First-principles data

## gaseous Li(OAc), name: (acetato)lithium
ωB97M-V//ωB97X-D3(BJ) results
remark: more diffuse functions might bind the anion more
Li 2s share of the extra electron's orbital in the relaxed anion: 68 %
share of the extra electron's orbital in the relaxed anion that lies outside the free atoms' occupied shells: 29 %
root-mean-square radius of the extra electron's orbital in the relaxed anion: 4.2 Å